Compound, Space group, Case, Method, Remark, Result, experimental value
ordered MoS₁.₅Se₀.₅, -, "2D sheet, uniaxially strained by +1.5% along a shortest lattice vector", r²SCAN, doubtful, ionization potential (IP) 5.70 eV, -
TaNb3C2N2, Pm, -, LAK, doubtful: it includes the strain energy of another functional's geometry, E_f -0.76 eV atom⁻¹, -
monoclinic palladium diphosphide, "C2/c, monoclinic", -, DFT-LDA, -, computed VBM–CBM gap 0.24 eV, band gap 0.65 eV
orthorhombic AuIn₄, "Ccce, orthorhombic", -, MACE-MPA-0 (machine-learned potential), -, mean atomic volume 25.7 Å^3/atom, -
trigonal Ti₄Al₂CN, "P3̄m1, trigonal", under an applied pressure of 10 GPa, GGA-PBEsol, -, mean atomic volume 12.5 Å^3/atom, -
tetragonal HfSnO₄, "P4̄m2, tetragonal", at the lattice parameters of HfTiO₄, MACE-MPA-0 (machine-learned potential), -, elastic stiffness constant C11 435.1 GPa; elastic stiffness constant C12 324.2 GPa; elastic stiffness constant C13 114.0 GPa; elastic stiffness constant C33 317.3 GPa; elastic stiffness constant C44 -76.79 GPa, -
orthorhombic ordered Sc₀.₅In₀.₅N, "Pmmn, orthorhombic", -, GW (G₀W₀@PBE), -, computed Eg (direct) 2.497 eV, -
monoclinic PbNi₂TlF₉, "C2/c, monoclinic", -, r²SCAN, -, net magnetization 0.00 μB/atom, -
tetragonal ordered AlP₀.₆As₀.₄, "I4̄m2, tetragonal", -, GGA-PBEsol, -, mean atomic volume 21.4 Å^3/atom, -
Sn8SSe4Te3, Pm, -, DFT-LDA, -, directionally averaged hole effective mass (harmonic mean) 0.357 m_e, -
rhombohedral PbMg₂I₆, "R3m, rhombohedral", -1.6% strain applied along the [0001] axis, PBE+D3(BJ), -, average electron effective mass 0.59 m_e, -
TiTaNbN3, C2/m, -, r²SCAN, -, E_f -1.41 eV atom⁻¹, -